According to MACE-MPA-0 (machine-learned potential), CdHgS2 in #115 (-0.75% biaxial strain in the (001) plane) has a strain energy of 0.352 meV/atom and a mean biaxial stress (tension positive) of -0.282 GPa. According to PET-OMAD-S (machine-learned potential), HgMgS2Se2Sn in #5 has an incompressibility of 26 GPa. According to PBE+D3(BJ), CdO4Sn2Zn in #99 has a ρ_calc of 6.502 g cm⁻³, an average distance from each atom to its closest neighbor of 2.159 Å, a unit-cell parameter a of 3.953 Å, a c lattice constant of 7.830 Å and an average Cd-site bond length (4 nearest neighbors) of 2.235 Å. At the GGA-PBEsol level, Co in Fm-3m shows a net magnetic moment μ of 1.58 μB/atom. As measured, it has a saturation moment per atom of 1.7 μB (close-packed cubic). According to GGA-PBEsol, HfO4Sn in #65 (+1% biaxial strain in the (001) plane) has a volume per atom of 12.5 Å^3/atom. According to GGA-PBE, AgK2S4V in #70 has a formation energy per atom of -0.96 eV per atom. According to GGA-PBEsol, CoGeNiSi in #6 (+2.25% shear strain between [001] and [010]) has an average distance from each atom to its closest neighbor of 2.282 Å, a shortest bond length from Si to its first coordination sphere of 2.237 Å and a maximum first-shell bond length around silicon of 2.795 Å. At the PET-MAD-S 1.6 (machine-learned potential) level, a two-dimensional (2D) nanosheet of carbon (+2.25% uniaxial strain in its plane, at right angles to a shortest lattice vector) shows a strain energy of 11.66 meV/atom and a uniaxial membrane stress (negative in compression) of 6.308 N/m. At the EAM (force field) level, Co5Fe6Ni in #47 (+1.6% uniaxial strain along [010]) shows a strain energy of 0.582 meV/atom and an axial stress under uniaxial loading (tensile positive) of 1.035 GPa. At the GGA-PBE level, Ga3O6Y in #146 (-3% biaxial strain in the (0001) plane, other dimensions held) shows an average distance from each atom to its closest neighbor of 1.948 Å, a shortest bond length from Y to its first coordination sphere of 2.143 Å and a maximum first-shell bond length around yttrium of 2.375 Å. According to GGA-PBEsol, AuCu3-type In3Y in #221 has a D(E) averaged from about 0.2 eV below to about 0.2 eV above E_F of 0.470 states/eV per atom, a Drude ħω_p (rms average over x, y and z) of 6.434 eV and a ρ × λ (directional average) of 10.79 10⁻¹⁶ Ω m². At the r2SCAN+rVV10 level, iron(III) niobate in #22 shows a net magnetic moment μ of 0.00 μB/atom. According to MACE-MPA-0+D3(BJ) (machine-learned potential), ZrGeO4 in P-421m has a G_H of 92.12 GPa, a Hill-averaged Young's modulus of 237.9 GPa, a C11 of 242.0 GPa, a C12 of 164.8 GPa, a C13 of 132.4 GPa and a C33 of 382.3 GPa. At the PET-OMat-S (machine-learned potential) level, HfPd5 in #216 (at 5 GPa) shows a volume per atom of 16.0 Å^3/atom. According to r²SCAN, TiSnSe4 in P3m1 (P3m1 order with 50% unlike pairs) (remark: doubtful: it includes the strain energy of another functional's geometry) has a formation energy per atom of -0.79 eV per atom. At the GGA-PBEsol level, lead zirconate in #99 shows a lowest zone-centre optic mode frequency (negative when imaginary) of -60.28 cm-1.